Q: What does r²SCAN give for CuBe$_{3}$AlO$_{5}$ (11$\bar{2}$0) (space group P3m1, trigonal)?
A: The ionization potential is 4.64 eV.

Q: What does r2SCAN+rVV10 give for CZSiS (10$\bar{1}$) (space group C2/m, monoclinic)?
A: The ionization potential is 5.14 eV.

Task: estimate the r²SCAN result for Li$_{2}$MgZr$_{2}$N$_{4}$ (0001) (space group R$\bar{3}$m, rhombohedral).
Answer: ionization potential 2.37 eV

Q: What does r²SCAN give for the (001) surface of SnGe2 (space group Imma)?
A: The ionization potential is 4.39 eV.

Q: What does r²SCAN give for NaTe$_{2}$ (211) (space group I4/mcm, tetragonal)?
A: The ionization potential is 4.65 eV.

Q: What does r2SCAN+rVV10 give for GeSb$_{2}$S$_{4}$ (0001) (space group R$\bar{3}$m, rhombohedral)?
A: The ionization potential is 5.74 eV.

Task: estimate the r²SCAN result for the (100) surface of In2GeS4 (space group C2/m).
Answer: ionization potential 5.45 eV

Task: estimate the r²SCAN result for Ga$_{2}$Al$_{5}$IrO$_{12}$ (100) (space group P$\bar{1}$, triclinic).
Answer: ionization potential 4.94 eV

Q: What does r2SCAN+D4 give for the (001) surface of UVO3(AsO4)(SeO4) (space group P-1)?
A: The ionization potential is 8.91 eV.

Q: What does r²SCAN give for YAgBr$_{2}$Cl$_{2}$ (100) (space group Cmmm, orthorhombic)?
A: The ionization potential is 6.60 eV.

Q: What does r²SCAN give for K$_{2}$PdSi$_{5}$S$_{12}$ (100) (space group C2/m, monoclinic)?
A: The ionization potential is 5.16 eV.

Task: estimate the r²SCAN result for silicon(IV) sulfide (101) (space group I4$_{1}$/acd, tetragonal).
Answer: ionization potential 5.23 eV